Computed values

[r²SCAN] (10-11) rhombohedral ScNi₆Ge₄ surface in R-3m, No. 166 (remark: on (10−11), C next to Ni, O to Sc): dissociation barrier of adsorbed CO₂ (r2SCAN) = 0.88 eV, TS energy for CO₂ bond scission calculated with the r2SCAN meta-GGA = -0.49 eV
[r²SCAN] (11-21) hexagonal YCuIn surface in P-62m, No. 189 (remark: on the YCu side of (11−21), C next to Cu and Y, O to Y): dissociation barrier of adsorbed CO₂ (r2SCAN) = 0.78 eV, TS energy for CO₂ bond scission calculated with the r2SCAN meta-GGA = -1.56 eV